First-principles data

4H-SiC (space group P63mc), Mn on Si's site, on the hexagonal site of Si, net spin 2 μB at charge +1 and 3 μB at charge 0 by HSE06 => donor level (+/0) above E_v 1.04 eV, donor level (+/0) below E_c 2.10 eV
Ru(0001), with a quarter layer of O in hcp hollows (2×2), C atom (bonded to 3 H and C) of intact adsorbed EtOH, coverage 0.99 per nm² by PBEsol ΔSCF on r2SCAN+rVV10 geometries (remark: not checked against measurements; the hole is probably overscreened in this small cell) => core-level C 1s binding-energy shift (relative to C bonded to 3 H and C in gaseous EtOH, after adding the adsorbate-free surface's work function) -0.49 eV
interstitial hydrogen in amorphous indium gallium zinc oxide (In:Ga:Zn = 2:1:3), q = -1, H attached to an O that binds Zn at 2.05 Å, Zn at 2.06 Å and In at 2.21 Å, with the second-nearest O 1.61 Å from H by r2SCAN (remark: a learned potential made the glass; this method's wavenumbers just missed their lab check) => harmonic O–H stretch wavenumber 3195 cm^-1, bond length d(O-H) 0.985 Å, net Bader charge of H 0.60 e
SiO₂ (amorphous, dried, strained and exposed Si, free OH: 1.4/nm²), N atom (bonded to 2 H and N, and to Si of the surface) of intact adsorbed N2H4, surface coverage 0.69 nm⁻² by PBEsol ΔSCF on r2SCAN+rVV10 geometries (remark: its lab check passed, but had no case like this; one small patch, and a learned potential made the glass; the surface is metastable, as it has a lower form) => E_B(N 1s) (adsorbate-free surface E_vac = 0, calibrated to one experimental line) 408.42 eV
V_O near an interface of HfO₂/SiO₂/Si(001), 0.2 Å into the Si from interface 4, the lower (001) face of Si against SiO2, at a site bonded to 2 Si by HSE06 (remark: one site in one model; this method missed its lab check) => Fermi contact coupling of 29Si at the atom carrying the most spin, charge state -1 -405.9 MHz
CoSi₂ (space group Fm-3m), fluorite structure, [100] tension superimposed on a constant hydrostatic tension of 2 GPa, other stress components relaxed, stress and strain relative to the hydrostatic state by RPBE (remark: past the first instability in r2SCAN) => true stress σ at a tensile strain of 15% 12.4 GPa, true stress σ at a tensile strain of 17.5% 14.0 GPa, true stress σ at a tensile strain of 20% 15.9 GPa, true stress σ at a tensile strain of 22.5% 18.3 GPa, true stress σ at a tensile strain of 25% 20.6 GPa, true stress σ at a tensile strain of 27.5% 22.8 GPa
gaseous BiH2Cl by PBE0-D3(BJ) => distance from the central Bi to the ligand H atom 1.791 Å, distance from the central Bi to the ligand Cl atom 2.449 Å, intrinsic atomic orbital charge on the central Bi 0.62 e, Bader partial charge on the Bi centre 1.10 e
gaseous InCl3(CO)⁻, doublet, anion of: carbonyltrichloroindium by ωB97X-D3(BJ) (remark: the ion is at best metastable) => energy of zero-point vibrations 0.241 eV, lowest vibrational frequency in the harmonic approximation 42 cm^-1, highest normal-mode frequency (harmonic) 1886 cm^-1
a-InGaZnO₄ model prepared by cooling at 270 K/ps, O atom (bonded to 1 Ga and 3 Zn; 3.99 Å from the defect) at an O vacancy holding one H (charge -1; as H on metal; the missing O was bonded to 1 In, 1 Ga and 2 Zn; nearest metals Ga at 1.9 Å, Zn at 2.1 Å, In at 2.3 Å, Ga at 2.4 Å and Zn at 2.5 Å) by LAK on r2SCAN geometries (remark: such values missed their lab check; a learned potential made the glass; metals trap two of the electrons, and in HSE06 such forms are almost never as stable as charge +1) => ¹⁷O C_Q 2.89 MHz
rutile cell of 8 TiO₂ formula units with 2 Ti replaced with Ga and 1 O atom removed, lowest-energy config. found, (110) film strained to match MoO₂, s.g. P1, ideal rutile axes a ≤ b by r2SCAN+rVV10 (remark: not checked against measurements; for one orientation of the dopants) => cell parameter a 4.755 Å, lattice parameter b 4.766 Å, lattice parameter c 2.781 Å, V per formula unit 31.51 Å³, largest deviation of α, β or γ from 90° 0.5 °
the gas-phase reaction SiH3(OSiH3) → SiH3 + OSiH3 by PBE0-D3(BJ) => Si-O bond length to the leaving ligand in the reactant 1.635 Å, total Mayer-Wiberg bond order to the leaving ligand 0.78, relaxed force constant of the bond that breaks 467 N/m, Σq_Bader over the atoms of the leaving ligand, reactant state -0.84 e, D_e (frozen fragment geometries) 526 kJ/mol
isolated slab with 5 metal-atom layers built from bulk P42/nmc ZrO₂ in the (101) orientation, indexed using lattice constants 3.6 × 3.6 × 5.2 Å, O-to-N exchange, 1 × (3 O out, 2 N in) per face per lateral cell of 45 Å² by one-shot HSE06 on r2SCAN+rVV10 orbitals and geometries (remark: not checked against measurements) => parent bulk phase energy with the monoclinic (P21/c) bulk set to zero 96.6 meV per cation
amorphous indium-gallium oxide (1:2 In:Ga), O atom (bonded to 1 In and 2 Ga; 3.24 Å from the defect) at an O vacancy holding one H (charge -1; as H on metal; the missing O was bonded to 4 In; nearest metals In at 2.0 Å, In at 2.1 Å, In at 2.2 Å, In at 2.8 Å and Ga at 3.3 Å) by HSE06 on r2SCAN geometries (remark: such values missed their lab check; a learned potential made the glass; metals trap two of the electrons, and in HSE06 such forms are almost never as stable as charge +1) => ¹⁷O C_Q 5.41 MHz
gaseous Mg(acac)2(AsH3), acac: acetylacetonato by PBE0-D3(BJ) => electric dipole moment 0.35 D, E(HOMO) -6.66 eV, computed E_gap (HOMO-LUMO) 5.36 eV, zero-point correction 654.5 kJ/mol, standard molar entropy at 298 K 662 J/(mol K), harmonic wavenumber of the most intense infrared absorption 1650 cm^-1
gaseous PEt by PBE0-D3(BJ) => electric dipole moment 1.56 D, E(HOMO) -6.52 eV, computed E_gap (HOMO-LUMO) 4.19 eV, zero-point correction 170.6 kJ/mol, standard molar entropy at 298 K 287 J/(mol K), harmonic wavenumber of the most intense infrared absorption 3047 cm^-1
Nb(CH₃)₃Cl on Si-terminated NbSi₂(10-12) by rev-vdW-DF2 (remark: some starts fell apart, so it may be short-lived) => nearest surface Si distance from adsorbate Nb 2.65 Å, shortest Nb(adsorbate)–Nb(surface) bond length 3.05 Å, nearest surface Si distance from adsorbate C 1.96 Å, nearest surface Nb distance from adsorbate C 2.54 Å, nearest surface Nb distance from adsorbate H 2.11 Å, nearest surface Si distance from adsorbate Cl 2.24 Å
Mg-Zr co-doped wurtzite GaN with 16.7% Mg and 16.7% Zr on the cation sites, film orientation (0001), +2% biaxial strain, Ga₃₂Mg₈Zr₈N₄₈ simulation cell, one quasi-random structure by r2SCAN+rVV10 => average Born dynamical charge of Ga transverse to the c axis 2.73 e, mean Z*_∥(Ga), parallel to c 2.82 e, average Born dynamical charge of Mg transverse to the c axis 1.88 e, mean Z*_∥(Mg), parallel to c 2.07 e, average Born dynamical charge of Zr transverse to the c axis 3.82 e, mean Z*_∥(Zr), parallel to c 4.43 e
reaction Rh(C2H4)2(Cp)* + O* → Rh(cyclo[CCHCHCHCH])(C2H4)2* + OH* on Rh(211) by rev-vdW-DF2 (remark: this method puts whole depositions too far uphill) => energy change of the surface reaction, each species adsorbed on its own -1.53 eV
In-Ga-Zn oxide (amorphous, 1:1:4 metal atomic ratio), O atom (neighbours Ga at 1.85 Å (which has 3 O), Zn at 1.92 Å (4 O), In at 2.14 Å (6 O); 3.21 Å from the defect) at an O vacancy (charge +1; the missing O was bonded to 1 Ga and 2 Zn; nearest metals Zn at 1.8 Å, Ga at 1.9 Å, Zn at 2.3 Å, Zn at 3.5 Å and Zn at 3.6 Å) by LAK on r2SCAN geometries (remark: a learned potential made the glass; this form is never the stable one in HSE06) => local s spin magnetization inside the PAW sphere 0.003 electrons, p-projected spin density integrated over the atomic PAW sphere 0.055 electrons
interstitial H at the (111) twin boundary in MnP-type NiSi, one solute atom per 1.14 nm² by RPBE (remark: not checked against measurements; the cut leaves faces that lie above the crystal's plain ones) => Rice-Wang strengthening energy per solute atom (positive = strengthening, negative = embrittling), solute in its most stable site on either fracture surface -0.95 eV
SiOₓ glass (x = 1.75, simulated as Si₄₀O₇₀), reaction Si-O + NH3 → Si-NH2 + H-O of one molecule with one Si-O bond, before reaction, molecule adjacent to a single bond of length 1.63 Å selected for low TS energy, target Si bound to 4 O, departing O bound to 2 Si with a bond angle of 140° by r2SCAN+rVV10 (remark: the glass is a bond-switching model) => distance between the attacked Si and the leaving O 1.71 Å, distance from the molecule-derived N to the attacked Si site 1.95 Å, distance of the transferred hydrogen atom from the molecule's nitrogen atom 1.02 Å, d(O_leaving–H_transferred) 2.36 Å
bilayer of a-HfO₂ on top of a-SiO₂, Hf atom (bonded to 5 O at 1.94 to 2.24 Å and 1 Si at 2.86 Å; 2.0 Å from the defect's centre; 1.2 Å into the amorphous HfO2 from the interface) at an O vacancy (charge 0; 0.3 Å into the amorphous HfO2 from the interface) in a stack by HSE06 (remark: one small model of the interface) => q_IAO(Hf) in the ground state 1.42 e
amorphous indium-zinc oxide (1:3 In:Zn), Zn atom (bonded to 4 O; 2.58 Å from the defect) at an O vacancy (charge +2; the missing O was bonded to 2 In and 2 Zn; nearest metals In at 2.1 Å, Zn at 2.6 Å, Zn at 2.6 Å, In at 2.7 Å and Zn at 3.2 Å) by r2SCAN (remark: such values missed their lab check; a learned potential made the glass; includes a lasting rearrangement of the glass) => C_Q (e²qQ/h) of ⁶⁷Zn -21.4 MHz, EFG asymmetry parameter η 0.41
a single Cu adatom at a B step (with a triangular microfacet) of Co(0001) by transition-state theory on r2SCAN+rVV10 with RPBE's prefactor (remark: this method missed its lab check on barriers) => hopping rate per path for step descent at 25 °C 3200 s⁻¹, hopping rate per path for step descent at 100 °C 180000 s⁻¹, hopping rate per path for step descent at 250 °C 1.8e+07 s⁻¹, hopping rate per path for step descent at 400 °C 2.2e+08 s⁻¹
AlH(CH₂CHCH₂) adsorbed on CoAl(110) exposing both Al and Co atoms by rev-vdW-DF2 (remark: this method missed its lab check) => formation energy w.r.t. Al(s) + CH₄(g) + H₂(g) 1.02 eV
the first transition state in the aqueous cleavage of the Si-N bond of Si(OH)F2-NHSiH3 (a cluster model of silicon nitride) by F⁻, 3 further explicit waters, etchant at 1 mol/L, associative path; at this point: Si-O forms and 2 H transfers by ωB97M-V/SMD//B3LYP-D4 => Si-N Wiberg bond order (bond to the leaving group) 0.73, IAO charge on the central Si atom 1.92 e, leaving-nitrogen IAO charge -1.19 e, Si-O WBO (bond being formed) 0.45
o-ZrO₂:Si (Pca2₁, 6.25% of cations) with the dopants filling successive neighbouring cation planes stacked along [010], no applied stress or strain, modeled with a Zr₃₀Si₂O₆₄ cell by HSE06 (remark: not checked against measurements) => bulk modulus (Voigt–Reuss–Hill average) 181 GPa, G_VRH 84 GPa
Mo (space group Im-3m), step along [010] on the (100) surface, unreconstructed, one layer high, from the vicinal (701) surface with terraces 10.9 Å wide by r2SCAN+rVV10 on rescaled PBEsol geometries (remark: rough, as it depends on the slab's thickness; such dipoles came out smaller than the few measured ones) => step dipole per period along the edge (positive values lower the work function) 0.005 D
Sn-doped, O-deficient polar orthorhombic Pca2_1 HfO₂ with Sn on 3.12% of cation sites and uncompensated vacancies on 1.56% of O sites, stress-free boundary conditions, one quasirandom Hf₃₁SnO₆₃ simulation cell, whole-cell polarization switching that swaps polar and spacer layers by PBEsol (remark: not checked against measurements) => ΔE between final and initial polarization states, E_final − E_initial, with dopants kept on their original sites 19.7 meV per formula unit, P_s along c (ΔP/2) 51.8 μC cm⁻²
wurtzite GaN with Mg on 8.33% of the cation sites and Zr on 8.33% of the cation sites, (0001) film at 0% biaxial strain, one quasi-random Ga40Mg4Zr4N48 cell by PBEsol (remark: not checked against measurements) => low-frequency dielectric constant for E ⊥ c, clamped cell 10.77, static relative permittivity ε_r along c at constant strain 13.15
GaAs:Be (F-43m, [Be] = 1.4×10²¹ cm⁻³, 6.25% of the Ga sublattice), neutral dopants in a periodic supercell, undoped r2SCAN lattice parameters, without SOC by LAK on r2SCAN geometries (remark: not checked against measurements) => penetration of the Fermi level into the valence band 0.335 eV, height of the conduction-band minimum (CBM) above the Fermi energy 1.785 eV
amorphous Ta2O5 with 4.7 OH per nm², reaction O-H* + Mo(PhEt)2 → O-Mo(PhEt)(PhEt·H)* (Mo(PhEt)2 = bis(ethylbenzene)molybdenum), 1.27 nm² cell by rev-vdW-DF2//r2SCAN+rVV10 (remark: not checked against measurements; one patch of a glass that a learned potential made; the path runs on past a lower product; the slab has a lower form) => reaction energy from the separated reactants to the adsorbed products -0.66 eV